Calculated properties

[RPBE] Ti diffusion along the Σ5 (210)[001] symmetric tilt grain boundary in fcc Al (remark: the same calculation in r2SCAN missed its lab check): energy of the substitutional Ti above the most stable state of Ti there = 0.00 eV, energy of the pair of substitutional Ti and a vacancy on Al sites above the most stable state of Ti there = 0.29 eV, energy of the Ti interstitial or interstitialcy above the most stable state of Ti there = 0.20 eV